[binary-encounter-Bethe (BEB) theory on Hartree-Fock orbitals with an ωB97M-V threshold] gaseous C6H6, name: benzene: peak total electron-impact ionization cross section = 12.7 Å²
[binary-encounter-Bethe (BEB) theory on Hartree-Fock orbitals with an ωB97M-V threshold] gaseous AsHCl2, name: dichloroarsine (remark: not checked against measurements): peak total electron-impact ionization cross section = 10.1 Å², electron energy at the peak of the ionization cross section = 67 eV
[binary-encounter-Bethe (BEB) theory on Hartree-Fock orbitals with an ωB97M-V threshold] gaseous Sn(OMe)2, name: dimethoxotin (remark: not checked against measurements): peak total electron-impact ionization cross section = 12.4 Å², electron energy at the peak of the ionization cross section = 78 eV
[binary-encounter-Bethe (BEB) theory on Hartree-Fock orbitals with an ωB97M-V threshold] gaseous MoFCl, name: chlorofluoromolybdenum (remark: not checked against measurements; Hartree-Fock's electronic state may differ from DFT's): peak total electron-impact ionization cross section = 8.64 Å², electron energy at the peak of the ionization cross section = 80 eV
[binary-encounter-Bethe (BEB) theory on Hartree-Fock orbitals with an ωB97M-V threshold] gaseous NO3, name: the neutral radical of the nitrato ligand (remark: its ionization threshold is unsure): peak total electron-impact ionization cross section = 4.82 Å²
[binary-encounter-Bethe (BEB) theory on Hartree-Fock orbitals with an ωB97M-V threshold] gaseous Rh(CO)(N2), name: carbonyl(dinitrogen)rhodium (remark: not checked against measurements; Hartree-Fock's electronic state may differ from DFT's): peak total electron-impact ionization cross section = 10.9 Å², electron energy at the peak of the ionization cross section = 88 eV
[binary-encounter-Bethe (BEB) theory on Hartree-Fock orbitals with an ωB97M-V threshold] gaseous Ni(NMe2), name: (dimethylamido)nickel (remark: not checked against measurements; its ionization threshold is unsure; Hartree-Fock's electronic state may differ from DFT's): peak total electron-impact ionization cross section = 11.1 Å², electron energy at the peak of the ionization cross section = 75 eV
[binary-encounter-Bethe (BEB) theory on Hartree-Fock orbitals with an ωB97M-V threshold] gaseous SiMe(vinyl), name: methyl(vinyl)silicon (remark: not checked against measurements): peak total electron-impact ionization cross section = 11.7 Å², electron energy at the peak of the ionization cross section = 64 eV
[binary-encounter-Bethe (BEB) theory on Hartree-Fock orbitals with an ωB97M-V threshold] gaseous H2NO, name: aminoxyl radical (remark: not checked against measurements): peak total electron-impact ionization cross section = 3.92 Å², electron energy at the peak of the ionization cross section = 92 eV
[binary-encounter-Bethe (BEB) theory on Hartree-Fock orbitals with an ωB97M-V threshold] gaseous MoMeF5, name: pentafluoro(methyl)molybdenum (remark: not checked against measurements; Hartree-Fock's electronic state may differ from DFT's): peak total electron-impact ionization cross section = 10.4 Å², electron energy at the peak of the ionization cross section = 116 eV
[binary-encounter-Bethe (BEB) theory on Hartree-Fock orbitals with an ωB97M-V threshold] gaseous Hf(OiPr)4, name: tetraisopropoxohafnium (remark: not checked against measurements; Hartree-Fock's electronic state may differ from DFT's): peak total electron-impact ionization cross section = 41.3 Å², electron energy at the peak of the ionization cross section = 80 eV
[binary-encounter-Bethe (BEB) theory on Hartree-Fock orbitals with an ωB97M-V threshold] gaseous CoBr(CO)2, name: bromodicarbonylcobalt (remark: not checked against measurements; Hartree-Fock's electronic state may differ from DFT's): peak total electron-impact ionization cross section = 11.5 Å², electron energy at the peak of the ionization cross section = 84 eV
[binary-encounter-Bethe (BEB) theory on Hartree-Fock orbitals with an ωB97M-V threshold] gaseous TiCl4(PH3), name: tetrachloro(phosphine)titanium (remark: not checked against measurements; Hartree-Fock's electronic state may differ from DFT's): peak total electron-impact ionization cross section = 19.3 Å², electron energy at the peak of the ionization cross section = 71 eV
[binary-encounter-Bethe (BEB) theory on Hartree-Fock orbitals with an ωB97M-V threshold] gaseous AlMe2(GeH3), name: (germyl)dimethylaluminium (remark: not checked against measurements): peak total electron-impact ionization cross section = 14.0 Å², electron energy at the peak of the ionization cross section = 62 eV
[binary-encounter-Bethe (BEB) theory on Hartree-Fock orbitals with an ωB97M-V threshold] gaseous CF2ICF2I, name: tetrafluoro-1,2-diiodoethane (remark: not checked against measurements): peak total electron-impact ionization cross section = 15.2 Å², electron energy at the peak of the ionization cross section = 80 eV
[binary-encounter-Bethe (BEB) theory on Hartree-Fock orbitals with an ωB97M-V threshold] gaseous NbO(OH)2, name: dihydroxooxoniobium (remark: not checked against measurements; Hartree-Fock's electronic state may differ from DFT's): peak total electron-impact ionization cross section = 8.95 Å², electron energy at the peak of the ionization cross section = 92 eV
[binary-encounter-Bethe (BEB) theory on Hartree-Fock orbitals with an ωB97M-V threshold] gaseous SiMe2(OiPr), name: isopropoxodimethylsilicon (remark: not checked against measurements): peak total electron-impact ionization cross section = 18.3 Å², electron energy at the peak of the ionization cross section = 75 eV
[binary-encounter-Bethe (BEB) theory on Hartree-Fock orbitals with an ωB97M-V threshold] gaseous [GaI3]2, name: gallium triiodide dimer (remark: not checked against measurements): peak total electron-impact ionization cross section = 34.2 Å², electron energy at the peak of the ionization cross section = 57 eV
[binary-encounter-Bethe (BEB) theory on Hartree-Fock orbitals with an ωB97M-V threshold] gaseous TaO2H, name: hydridodioxotantalum (remark: not checked against measurements; Hartree-Fock's electronic state may differ from DFT's): peak total electron-impact ionization cross section = 7.56 Å², electron energy at the peak of the ionization cross section = 85 eV
[binary-encounter-Bethe (BEB) theory on Hartree-Fock orbitals with an ωB97M-V threshold] gaseous Cr(acac)3, name: tris(acetylacetonato)chromium (remark: not checked against measurements; its ionization threshold is unsure; Hartree-Fock's electronic state may differ from DFT's): peak total electron-impact ionization cross section = 44.9 Å², electron energy at the peak of the ionization cross section = 84 eV
[binary-encounter-Bethe (BEB) theory on Hartree-Fock orbitals with an ωB97M-V threshold] gaseous GeH2Br2, name: dibromogermane (remark: not checked against measurements): peak total electron-impact ionization cross section = 11.8 Å², electron energy at the peak of the ionization cross section = 62 eV
[binary-encounter-Bethe (BEB) theory on Hartree-Fock orbitals with an ωB97M-V threshold] gaseous SiBrI3, name: bromotriiodosilane (remark: not checked against measurements): peak total electron-impact ionization cross section = 21.5 Å², electron energy at the peak of the ionization cross section = 56 eV
[binary-encounter-Bethe (BEB) theory on Hartree-Fock orbitals with an ωB97M-V threshold] gaseous Ru(EtCp)(CO)2, name: dicarbonyl(ethylcyclopentadienyl)ruthenium (remark: not checked against measurements; Hartree-Fock's electronic state may differ from DFT's): peak total electron-impact ionization cross section = 25.2 Å², electron energy at the peak of the ionization cross section = 81 eV
[binary-encounter-Bethe (BEB) theory on Hartree-Fock orbitals with an ωB97M-V threshold] gaseous EtPO3H2, name: ethylphosphonic acid (remark: not checked against measurements): peak total electron-impact ionization cross section = 12.2 Å², electron energy at the peak of the ionization cross section = 88 eV
[binary-encounter-Bethe (BEB) theory on Hartree-Fock orbitals with an ωB97M-V threshold] gaseous SiEt3Cl, name: chlorotriethylsilane (remark: not checked against measurements): peak total electron-impact ionization cross section = 22.7 Å², electron energy at the peak of the ionization cross section = 72 eV
[binary-encounter-Bethe (BEB) theory on Hartree-Fock orbitals with an ωB97M-V threshold] gaseous AlMe2Et, name: ethyldimethylaluminium (remark: not checked against measurements): peak total electron-impact ionization cross section = 14.9 Å², electron energy at the peak of the ionization cross section = 69 eV
[binary-encounter-Bethe (BEB) theory on Hartree-Fock orbitals with an ωB97M-V threshold] gaseous Co(EtCp), name: (ethylcyclopentadienyl)cobalt (remark: not checked against measurements; Hartree-Fock's electronic state may differ from DFT's): peak total electron-impact ionization cross section = 18.1 Å², electron energy at the peak of the ionization cross section = 76 eV
[binary-encounter-Bethe (BEB) theory on Hartree-Fock orbitals with an ωB97M-V threshold] gaseous W(C6H6)(CO)2, name: (benzene)dicarbonyltungsten (remark: not checked against measurements; Hartree-Fock's electronic state may differ from DFT's): peak total electron-impact ionization cross section = 24.5 Å², electron energy at the peak of the ionization cross section = 74 eV
[binary-encounter-Bethe (BEB) theory on Hartree-Fock orbitals with an ωB97M-V threshold] gaseous Al(OMe)3, name: trimethoxoaluminium (remark: not checked against measurements): peak total electron-impact ionization cross section = 15.3 Å², electron energy at the peak of the ionization cross section = 84 eV
[binary-encounter-Bethe (BEB) theory on Hartree-Fock orbitals with an ωB97M-V threshold] gaseous GeF2Cl, name: chlorodifluorogermyl radical: peak total electron-impact ionization cross section = 7.20 Å²
[binary-encounter-Bethe (BEB) theory on Hartree-Fock orbitals with an ωB97M-V threshold] gaseous Sn(SiH3)4, name: tetrakis(silyl)tin (remark: not checked against measurements): peak total electron-impact ionization cross section = 22.4 Å², electron energy at the peak of the ionization cross section = 56 eV
[binary-encounter-Bethe (BEB) theory on Hartree-Fock orbitals with an ωB97M-V threshold] gaseous ZrO(OH)2, name: dihydroxooxozirconium (remark: not checked against measurements; Hartree-Fock's electronic state may differ from DFT's): peak total electron-impact ionization cross section = 9.38 Å², electron energy at the peak of the ionization cross section = 90 eV